DFT results

With rev-vdW-DF2//r2SCAN+rVV10, we obtain for tetrakis(dimethylamido)hafnium adsorbed on a full inhibitor layer of butanoic acid (bound by nPrCOOH → C4H7O2* + ½ H2; 6.1 per nm²), less one molecule per cell, on clean copper (111) surface (lateral cell area: 1.48 nm²) (remark: not checked against measurements) a molecular adsorption energy (negative if bound) of -0.51 eV.
Calculations on the reaction O-H* + MoF6 → O-MoF5* + HF (with that O pulled off the surface in the product's settled form) on hydroxyl-covered hexagonal La2O3(0001) (OH coverage 10.0 nm⁻²) (lateral cell area: 1.20 nm²) with optB88-vdW//r2SCAN+rVV10 (remark: r2SCAN+rVV10 missed its lab check on barriers; a higher saddle may lie on the way; an unconfirmed saddle; includes a surface proton's move; the slab has a lower form; the surface has many forms, and lower ones may exist) yield an activation barrier (from the adsorbed state) of 1.69 eV.
With r2SCAN+rVV10, we obtain for the reaction MoCl5 → MoCl4* + Cl* at a full inhibitor layer of (dimethylamino)trimethylsilane (bound by SiMe3(NMe2) → SiC3H9* + C2H6N*; 1.1 per nm²), less one molecule per cell, on Ru(0001) with a (2×2) overlayer of 0.25 ML O in hcp hollow sites (lateral cell area: 1.76 nm²) (remark: not checked against measurements; an unconfirmed saddle; other bonds change too) a transition-state energy (relative to the separated reactants) of -4.26 eV, an activation barrier (from the adsorbed state) of 0.43 eV and a shift of the transition-state energy by the inhibitor (inhibited less uninhibited surface, each at its best site) of -0.05 eV.
With optB88-vdW//r2SCAN+rVV10, we obtain for the reaction [C4H9S]* + Ru(EtCp)2 → EtCp* + [C4H9S]Ru(EtCp) (Ru(EtCp)2 = bis(ethylcyclopentadienyl)ruthenium) at a full inhibitor layer of butanethiol (bound by BuSH → C4H9S* + ½ H2; 6.1 per nm²) on bare W(110) (1.48 nm² cell) (remark: not checked against measurements; an inhibitor lifts off the surface, over an unknown barrier; from a constrained structure, not a true saddle; its electronic state is in doubt) a transition-state energy (relative to the separated reactants) of 7.59 eV and an activation barrier (from the adsorbed state) of 8.20 eV.